Task: estimate the r²SCAN+rVV10 result for caesium telluride (space group Pnma, No. 62).
Answer: K0 9 GPa

Task: estimate the r2SCAN result for MgAu2InSn2 (space group P-4m2, No. 115).
Answer: magnetic moment 0.00 μB per atom

Task: estimate the HSE06 result for NaBa2SrCaB3N6 (space group C2/m, No. 12).
Answer: calculated Eg (direct) 3.72 eV, calculated E_gap with SO coupling 3.40 eV, ρ_calc 3.98 g/cm3 and ΔE vs. competing phases 14 meV atom⁻¹

Task: estimate the r2SCAN result for Ba4PdPt3Si4 (space group R3).
Answer: mean formation energy of a set of vacancies 2.14 eV